{"compound": "amorphous InGaZnO4 quenched at 270 K/ps", "system": "Zn atom (bonded to 5 O; 3.89 Å from the defect) at an O vacancy holding two H (charge 0; as two H on metals; the missing O was bonded to 3 Zn; nearest metals Zn at 1.6 Å, Zn at 2.1 Å, Zn at 2.3 Å, Zn at 3.1 Å and In at 3.7 Å)", "method": "r²SCAN", "remark": "such values missed their lab check; a learned potential made the glass", "⁶⁷Zn quadrupole coupling constant (C_Q) [MHz]": -9.5, "EFG tensor asymmetry": 0.63}